bixbyite indium(III) oxide in #206, Sn_In defect, In(S₆) site, q = +1, without phonon-carrier scattering, n_def = 1e20 cm⁻³; HSE06 (partly with r2SCAN force constants) + T-matrix and Boltzmann transport (remark: the same calculation in r2SCAN missed its lab check on dopants that give free carriers; the defect's scattering is probably a little low); reduction of the lattice thermal conductivity at 300 K: 1.3 %; added thermal resistivity at 300 K: 1.0 m K/kW
clean (100) surface of silicon with p(2×2) ordering of buckled dimers, Mo atom (in C5MoO5; bonded to 5 C, and to Si of the surface) of reacted Mo(CO)6 (split into C5MoO5 (on Si) and CO (on Si)), adsorption density 0.85 nm⁻²; HSE06 ΔSCF on r2SCAN+rVV10 geometries (remark: not checked against measurements; other products may be lower; less sure for a transition metal in a compound); core-level Mo 3d5/2 binding-energy shift (relative to Mo bonded to 6 C in gaseous hexacarbonylmolybdenum): -1.39 eV
α-aluminum oxide in #167, C_Al defect, charge +3, spin 1, about C1 symmetry, nucleus: O with 3 Al at 1.79 to 1.86 Å, 2.67 Å from the atom with the most spin; HSE06 hybrid DFT; net p spin on the atom (in its PAW sphere): 0.039 electrons
bare C54-TiSi₂(001) slab, MoO2Cl2 adsorbed on a full inhibitor layer of (dimethylamino)trimethylsilane (bound by SiMe3(NMe2) → SiC3H9* + C2H6N*; 1.3 per nm²), 1.57 nm² supercell, gas pressure 10 Pa; transition-state theory on rev-vdW-DF2//r2SCAN+rVV10 (remark: not checked against measurements; the slab has a lower form; with estimated vibrations); log10 of the equilibrium fractional coverage by the intact molecule, ignoring reactions (400 °C): 0.0
ring opening of adsorbed cyclo[CCCH₂CHCCCHCH₂] to CCHCH₂CCCH₂CHC* on Ir(211); harmonic transition-state theory on rev-vdW-DF2 (remark: this method missed its lab check on barriers); log10 of the forward rate constant in s⁻¹ (200 °C): 3.9; log10 of the forward rate constant in s⁻¹ (300 °C): 5.6; log10 of the forward rate constant in s⁻¹ (400 °C): 6.8; log10 of the backward rate constant in s⁻¹ (300 °C): 3.4
W(110) (clean surface), dicarbonyl(methylcyclopentadienyl)(nitrosyl)molybdenum adsorbed on a full inhibitor layer of (dimethylamino)trimethylsilane (bound by SiMe3(NMe2) → SiC5H14N* + ½ H2; 2.0 per nm²), 1.48 nm² supercell, gas pressure 10 Pa; transition-state theory on rev-vdW-DF2//r2SCAN+rVV10 (remark: not checked against measurements; with estimated vibrations); log10 of the equilibrium fractional coverage by the intact molecule, ignoring reactions (250 °C): -9.9
O-site vacancy in amorphous quaternary In–Ga–Zn–O, In:Ga:Zn = 1:3:6, simulation cell of 154 atoms, sample ID 5; HISS (remark: a learned potential made the glass; not checked against measurements); long-range migration barrier from the deepest site (charge +2): 1.84 eV
a-InGaZnO₄ (cooling rate 270 K/ps), Ga atom (bonded to 4 O; to 5 O without the defect; 3.21 Å from the defect) at interstitial H (charge -1; as a hydroxyl; nearest metals Ga at 2.6 Å, Zn at 2.6 Å, Ga at 2.7 Å, Zn at 2.7 Å and In at 3.0 Å); LAK on r2SCAN geometries (remark: such values missed their lab check; a learned potential made the glass; it may ionize in a larger cell; metals trap two of the electrons, and in HSE06 such forms are almost never as stable as charge +1; includes a lasting rearrangement of the glass); quadrupole coupling C_Q of ⁷¹Ga: 23.9 MHz
amorphous Si₃N₄ surface with 4.3 NH₂ nm⁻² and 4.3 NH nm⁻², reaction [CH3O3S]* + Ru(tmm)(CO)3 → [CH3O3S]Ru(tmm)(CO)2* + CO (Ru(tmm)(CO)3 = tricarbonyl(trimethylenemethane)ruthenium) at a full inhibitor layer of methanesulfonic acid (bound by MeSO3H + NH2* → CH3SO3* + NH3; 3.4 per nm²), 1.16 nm² supercell, gas pressure 10 Pa; transition-state theory on rev-vdW-DF2//r2SCAN+rVV10 (remark: not checked against measurements; an unconfirmed saddle; its edge-sharing tetrahedra may be unusually reactive; one patch of a glass that a learned potential made; the slab has a lower form; with estimated vibrations); Arrhenius activation energy of the reaction from the adsorbed state (250 °C): 1.88 eV; log10 of the rate constant of the reaction from the adsorbed state in s⁻¹ (250 °C): -4.6; log10 of the reverse rate constant in s⁻¹ (250 °C): 9.8; log10 of the reaction probability per collision (250 °C): -18.0
surface reaction CH₃C(C)CCH₂_ads → CH₃C(C)CCH_ads + H_ads on single-crystal Ru(0001); RPBE//rev-vdW-DF2 (remark: not checked against measurements); reaction energy (each species adsorbed separately): -0.26 eV
perovskite-type SrTiO₃ in which zinc replaces 1 of the titanium atoms and lanthanum replaces 2 of the strontium atoms in 8 formula units, stress-free P1 cell, most stable ordering found, pseudocubic frame with a ≤ b ≤ c; PBEsol on r2SCAN+rVV10 geometries (remark: not checked against measurements); mean Born effective charge of Ti along a: 6.51 e; mean Born effective charge of Ti along b: 6.59 e; mean Born effective charge of Ti along c: 6.51 e; mean Born effective charge of Zn along a: 2.85 e; mean Born effective charge of Zn along b: 2.81 e; mean Born effective charge of Zn along c: 2.79 e
bare Cu(111), C atom (bonded to 2 H and 2 C) of intact adsorbed Si(nPr)(OMe)3, coverage 0.67 per nm²; r2SCAN ΔSCF on r2SCAN+rVV10 geometries (remark: not checked against measurements); core-level C 1s binding-energy shift (relative to C bonded to 2 H and 2 C in gaseous Si(nPr)(OMe)3, after adding the adsorbate-free surface's work function): -0.77 eV; initial-state part of the C 1s shift (relative to C bonded to 2 H and 2 C in gaseous Si(nPr)(OMe)3, after adding the adsorbate-free surface's work function): 1.07 eV; final-state (screening) part of the C 1s shift (relative to C bonded to 2 H and 2 C in gaseous Si(nPr)(OMe)3, after adding the adsorbate-free surface's work function): -1.84 eV
gallium arsenide, Hᵢ defect, in the q = +1 charge state; DFT (PBEsol) (remark: from a small supercell, whose images affect the defect strongly; rough, as an atom is too loosely held to be harmonic); on-site force constant of H (softest direction): 0.4 eV/Å²; on-site force constant of H (intermediate direction): 0.4 eV/Å²; on-site force constant of H (stiffest direction): 14.8 eV/Å²
wurtzite-structure Ga₀.₇₅Sc₀.₂₅N with 2.08% of its cation sites occupied by Gd, fully relaxed, single Ga₃₅Sc₁₂GdN₄₈ SQS, single domain; r2SCAN+rVV10 (remark: not checked against measurements); elastic constant C11: 293 GPa; elastic constant C12: 141 GPa; elastic constant C13: 120 GPa; elastic constant C33: 260 GPa; elastic constant C44: 78 GPa
HfO₂(1̄11) (monoclinic, clean surface), N atom (in C2H6N; bonded to 2 C, and to Hf of the surface) of reacted SiMe2(NMe2)2 (split into C4H12NSi (on Hf and O) and C2H6N (on Hf)), adsorption density 0.76 nm⁻²; PBEsol ΔSCF on r2SCAN+rVV10 geometries (remark: its lab check passed, but had no case like this; other products may be lower); core-level N 1s binding energy (from the vacuum level of the adsorbate-free surface, calibrated to one measured line): 402.57 eV
the aqueous cleavage of the Si-N bond of Si(NH2)3-NH2 (a cluster model of silicon nitride) by H3PO4 with H3O⁺, 3 further explicit waters, etchant at 1 mol/L, its parts already together, associative path; r2SCAN-D4/SMD//B3LYP-D4 (remark: this method missed its lab check; in ωB97M-V/SMD it lies below a neighboring minimum, so is no barrier from that side); Gibbs energy of the fourth transition state relative to the separated reactants (2 H transfers, 25 °C): -160.1 kJ/mol
gas-phase ion-pair formation e⁻ + Mo(iPrCp)H2 → Mo(iPrCp)H⁺ + H⁻ + e⁻; r2SCAN-D4//ωB97X-D3(BJ) (remark: not checked against measurements; a ground state's spin is unsure); thermochemical threshold energy at 0 K: 8.15 eV
Si–C bond cleavage in Si(NH₂)₃-CH₂SiH₃ (a cluster model of SiCN) by F⁻ in aqueous solution, associative attack at 1 molar etchant, with 3 more water molecules included explicitly; DLPNO-CCSD(T)/CBS//B3LYP-D4 plus ωB97M-V/SMD solvation (remark: this method missed its lab check); Gibbs energy barrier at 25 °C (largest rise from the reactants or any minimum reached first): 148.9 kJ/mol; log10 of the Eyring rate per bond in s⁻¹ (25 °C, 1 mol/L of etchant): -13.3
surface step Al(CH₃)₂* + RuCl₄* → Al(CH₃)₂Cl* + RuCl₃* on the aluminum-terminated (100) face of RuAl; harmonic transition-state theory on rev-vdW-DF2 (remark: this method missed its lab check on barriers; a bond is so stretched that an adsorbate may be little more than its pieces); log10 of the backward rate constant in s⁻¹ (300 °C, per site at unit coverages): 4.4
Rb–Os pair (neutral atoms, isolated), lowest state found, a positive value means Os is the positive end of the dipole; scalar-relativistic r2SCAN; dipole moment (0.35 Å apart): -2.39 D; dipole moment (0.4 Å apart): -3.61 D; dipole moment (0.45 Å apart): -1.99 D; dipole moment (0.5 Å apart): -0.41 D; dipole moment (0.6 Å apart): 1.75 D; dipole moment (0.7 Å apart): 1.52 D
Al(Me-amd)(N(CH₃)₂)2 on the mixed Al/Co termination of CoAl(110), Me-amd: N,N'-dimethylacetamidinate; rev-vdW-DF2 (remark: this method missed its lab check); adsorption energy (negative if bound): -2.21 eV; formation energy (against Al(s), CH4(g), NH3(g) and H2(g)): 4.50 eV
aqueous cleavage of the Si-N bond of Si(OH)2-NH in the ring Si(OH)2NH(SiH2NH)2 (a cluster model of silicon nitride) by F⁻, associative attack at 1 molar etchant, with 3 more water molecules included explicitly; ωB97M-V/SMD//B3LYP-D4 (remark: this method missed its lab check; ωB97M-V's Si-N barriers are far below those from measured etch rates); gas-phase electronic part of the Gibbs energy barrier at 25 °C: -76.3 kJ/mol; continuum solvation part of the Gibbs energy barrier at 25 °C: 71.1 kJ/mol; zero-point part of the Gibbs energy barrier at 25 °C: 8.9 kJ/mol; thermal enthalpy part of the Gibbs energy barrier at 25 °C: -7.5 kJ/mol; entropic (-TΔS) part of the Gibbs energy barrier at 25 °C: 72.4 kJ/mol
e + Mo(O)H → H + MoO+ + 2e (dissociative ionization, gas phase); CCSD(T)//ωB97X-D3(BJ) (remark: not checked against measurements; some of this molecule's thresholds have a large triples correction; a ground state's spin is unsure); thermochemical threshold energy at 0 K: 10.38 eV
beta-Ga2O3 in C2/m, vacancy of Ga, charge -2, spin 1/2, on the Ga site with 4 O at a mean 1.84 Å, about Cs symmetry, nucleus: Ga with 6 O at 1.92 to 2.05 Å, part of the defect, 3.64 Å from the atom with the most spin; DD-PBE0 on HSE06 geometries (remark: the state is in doubt); quadrupole coupling eQVzz/h of ⁶⁹Ga: 15.7 MHz; net spin on the atom (in its Voronoi cell): 0.000 electrons
decomposition of chemisorbed or physisorbed CH₂CC to surface-bound CHCC and H on Al/Ir-terminated IrAl(110); r2SCAN+rVV10//rev-vdW-DF2 (remark: not checked against measurements); reaction energy (each species adsorbed separately): 0.66 eV
surface reaction cyclo[CH₂CH₂CH₂CH₂CH₂CH₂CH₂CH](ads) → cyclo[CH₂CH₂CH₂CH₂CH₂CH₂CHCH](ads) + H(ads) on Rh(211); rev-vdW-DF2 (remark: not checked against measurements); reaction energy (each species adsorbed separately): -0.66 eV
amorphous In-Ga-Zn oxide (In:Ga:Zn = 4:2:3), O atom (bonded to 2 In, 1 Ga and 1 Zn; to 1 In, 1 Ga and 1 Zn without the defect; 2.61 Å from the defect) at an O vacancy holding two H (charge 0; as two H on metals; the missing O was bonded to 3 In and 1 Zn; nearest metals Zn at 2.1 Å, In at 2.2 Å, In at 2.3 Å, In at 2.5 Å and Zn at 3.1 Å); r2SCAN meta-GGA (remark: not checked against measurements; a learned potential made the glass; with the core hole its sign may differ); initial-state O 1s binding-energy shift (relative to its element's mean in the defect-free film): -0.12 eV; initial-state O 1s binding-energy shift (relative to the same atom without the defect): 0.23 eV
Co–Cu pair (neutral atoms, isolated), lowest electronic state obtained, classical binary collision, repulsive part of the potential only, energy in the centre-of-mass frame; scalar-relativistic ωB97M-V (remark: not checked against measurements); momentum-transfer cross section (at 100 eV): 3.32 Å²; momentum-transfer cross section (at 300 eV): 2.06 Å²; momentum-transfer cross section (at 1000 eV): 1.08 Å²; momentum-transfer cross section (at 3000 eV): 0.573 Å²
aqueous conversion of [Ni(C2H7NO)2(H2O)2]²⁺ (octahedral, triplet, ligand bound by 2 alcohol OH and 2 amine N, protonated at coordinated alcohol O ×2) to [Ni(C2H7NO)2(H2O)3]²⁺ (octahedral, triplet, ligand bound by 2 alcohol OH and 1 amine N, protonated at coordinated alcohol O ×2), balanced by liquid water; ligand, in any protonation state: ethanolamine; PBE0-D3(BJ)/SMD//B3LYP-D4 with no outer waters (remark: not checked against measurements); standard Gibbs energy change at 25 °C: 29.6 kJ/mol
amorphous-phase MgSiO₃, reaction Si-O + NH3 → Si-NH2 + H-O of one molecule with one Si-O bond, at one 1.56 Å bond picked for a low transition state and for a low product, with the attacked Si bonded to 4 O, and the leaving O to 1 Si and 1 Mg at an angle of 135° to the bond; r2SCAN+rVV10 (remark: a learned potential made the glass; other bonds change too; the attacked bond doesn't fully break); zero-point correction to the reaction energy (from the free gas and the empty glass): 0.12 eV
free-standing (100) slab of tetragonal (P42/nmc) ZrO₂ with 8 cation layers, top and bottom surfaces each with 1 H₂O added per 37 Å², Miller indices of the 3.6 × 3.6 × 5.2 Å cell; r2SCAN+rVV10 (remark: not checked against measurements; it may have no barrier to the lower form; only metastable); mean bond length in cation layer 1 (counted from the surface, mean of both faces): 2.097 Å; mean bond length in cation layer 2 (counted from the surface, mean of both faces): 2.168 Å; mean bond length in cation layer 3 (counted from the surface, mean of both faces): 2.143 Å; mean bond length in cation layer 4 (counted from the surface, mean of both faces): 2.152 Å
Y-substituted Pbca ZrO₂ (antipolar orthorhombic), Y/(all cations) = 6.25%, compensating O vacancy site fraction = 1.56%, ε_xx = ε_yy = +2% referred to the polar phase's (001) plane, this phase's own lowest-energy orientation, one SQS realization, Zr₃₀Y₂O₆₃; DFT-LDA (remark: not checked against measurements); shortest edge of the pseudocubic cell: 4.924 Å; middle edge of the pseudocubic cell: 5.132 Å; longest edge of the pseudocubic cell: 5.325 Å